We ran DD-PBE0 on HSE06 geometries on a germanium–silicon divacancy in zinc-blende Si₀.₅Ge₀.₅ (ordered alloy, -1 charge state, spin-1/2, near-C1 symmetry) (remark: the ground state is unsure; sensitive to the k-mesh) and found that its net spin on all the Ge atoms is 0.61 electrons and its net spin on all the Si atoms is 0.39 electrons.